Calculated properties

formula & symmetry & theory & remark & net moment [μB/atom] \\
\hline
GaNaO$_2$ & R$\bar{3}$m & r²SCAN & - & 0.00 \\
CsUO3Cl & C2/m & r²SCAN & - & 0.00 \\
Co$_3$SrO$_6$ & C2/m & r²SCAN & the magnetic order is undecided & 0.00 \\
Rb2AgNiF6 & I4/mmm & r²SCAN+U & - & 0.10 \\
CaBaNH & P4/nmm & r²SCAN & - & 0.00 \\
KF & Fm$\bar{3}$m & PBE & - & 0.00 \\
NbAu2 & P6/mmm & PBE & - & 0.00 \\
Cs$_2$Te & Fm$\bar{3}$m & r²SCAN & - & 0.00 \\
AlZnCsSe$_3$ & Pm & r²SCAN & - & 0.00 \\
NiNa$_5$O$_4$ & Pmmn & r²SCAN & - & 0.00 \\
CdCsI$_3$ & F222 & HSE06 & - & 0.00 \\
(C$_2$H$_3$NCl$_2$)(C$_3$N$_3$Cl$_3$)(Cl$_2$) & P1 & r²SCAN+D4 & - & 0.00 \\
MgBP3O10 & C2 & HSE06 & - & 0.00 \\
Co$_2$Na$_3$KO$_6$ & P1 & r²SCAN & - & 0.00 \\
NaCs$_2$P & P6$_3$/mmc & LAK & - & 0.00 \\
Be6SiC4 & P-42m & r²SCAN & - & 0.00 \\